First-principles data

Formula	Space group	Method	Result
CdTe₂	Pa3̄	DFT (PBEsol)	elastic modulus C44 18.50 GPa; Poisson's ratio ν_H in the Hill approximation 0.353; longitudinal sound speed in the polycrystalline material 3.129 km/s; polycrystalline shear wave velocity 1.491 km/s; Θ_D (elastic) 160.6 K
Zn₄GeSiO₈	P3m1	rigid-ion Morse (force field)	elastic modulus C44 58.12 GPa; Poisson's ratio ν_H in the Hill approximation 0.356; longitudinal sound speed in the polycrystalline material 5.505 km/s; polycrystalline shear wave velocity 2.602 km/s; Θ_D (elastic) 395.4 K
Al₂BiAs	P4̄m2	DFT (PBE)	elastic modulus C44 36.43 GPa; Poisson's ratio ν_H in the Hill approximation 0.258; longitudinal sound speed in the polycrystalline material 4.213 km/s; polycrystalline shear wave velocity 2.408 km/s; Θ_D (elastic) 262.2 K
InScNAs	P3m1	PET-OMAD-S (machine-learned potential)	elastic modulus C44 6.84 GPa
Sr₂Hg₄CdAl	R3̄m	PET-OMAD-S (machine-learned potential)	elastic modulus C44 6.04 GPa
Zn3Ga2O6	R3m	MACE-MPA-0 (machine-learned potential)	elastic modulus C44 48.66 GPa; Poisson's ratio ν_H in the Hill approximation 0.360; longitudinal sound speed in the polycrystalline material 6.152 km/s; polycrystalline shear wave velocity 2.878 km/s; Θ_D (elastic) 426.1 K
MgZnSe2	R3m	PET-OMat-S+D3(BJ) (machine-learned potential)	elastic modulus C44 15.96 GPa
HfWN₂	P3̄m1	PET-OMat-S (machine-learned potential)	elastic modulus C44 214.3 GPa; Poisson's ratio ν_H in the Hill approximation 0.255; longitudinal sound speed in the polycrystalline material 6.116 km/s; polycrystalline shear wave velocity 3.507 km/s; Θ_D (elastic) 521.6 K
InGa2AlS6	R3	MACE-MPA-0 (machine-learned potential)	elastic modulus C44 16.37 GPa
Ga₄Al₂N₅As	P3m1	SevenNet-0 (machine-learned potential)	elastic modulus C44 23.01 GPa; Poisson's ratio ν_H in the Hill approximation 0.329; longitudinal sound speed in the polycrystalline material 5.742 km/s; polycrystalline shear wave velocity 2.898 km/s; Θ_D (elastic) 410.5 K
Cr₄MoN₅	P6̄m2	PET-OMat-S (machine-learned potential)	elastic modulus C44 119.0 GPa
InSc₃O₆	R3̄	MACE-MPA-0 (machine-learned potential)	elastic modulus C44 77.30 GPa